Computed values

compound, symmetry, functional, calculated Eg [eV]
rubidium hexafluoroantimonate, R-3, GW (G0W0 from r²SCAN), 10.87